First-principles data

HfZrTi₂O₈ [C222] by PBE (remark: doubtful) => electron effective mass 0.81 m_e
Ca₂AsF [P3̄m1] by r2SCAN => electron effective mass 0.18 m_e
ZnTe [F-43m], +2.4% biaxial strain in the (001) plane by PBE => electron effective mass 0.07 m_e [measured: unstrained ZnTe (cubic, F-43m): electron mass = 0.122 m_e]
Tl₂Y₂S₃O [Pm], -2% biaxial strain in the (001) plane by r²SCAN+rVV10 => electron effective mass 0.62 m_e
Cu₂In₂SeS₃ [C2] by r2SCAN (remark: doubtful: the gap is so narrow that the bands may be inverted) => electron effective mass 0.06 m_e
Sr₂HfTiO₆ [P4/mmm] by TASK (remark: doubtful) => electron effective mass 0.77 m_e
Ba₂ZrSnO₆ [P4/mmm], -1.2% biaxial strain in the (001) plane by PBE => electron effective mass 0.31 m_e
ScAlO₃ [R32] by LDA (remark: doubtful) => electron effective mass 1.81 m_e